Simulation summary

lutetium nickelate perovskite(001) surface [P2_1/c], terminated by a half-occupied layer of O, with Ni beneath and, on the other side, terminated by a half-occupied layer of O, with LuO beneath by DFT (r2SCAN) -> mean surface energy 1.95 J/m², mean tensile surface stress averaged over directions 0.8 N/m
orthorhombic ZrTa2C(010) surface [Cmmm], Ta-terminated, with ZrC beneath by DFT (r2SCAN) -> surface energy 3.19 J/m²